{"compound": "Mo(CO)6 on amorphous SiO2 bearing 4.1 nm⁻² F", "system": "molecular adsorption, coverage 0.69 nm⁻²", "method": "r2SCAN+rVV10", "remark": "one small patch, and a learned potential made the glass; the surface is metastable, as it has a lower form", "shortest nonbonded distance from O of the adsorbed species to Si of the substrate surface [Å]": 3.18, "largest Δr(Mo–C) upon adsorption [Å]": -0.011}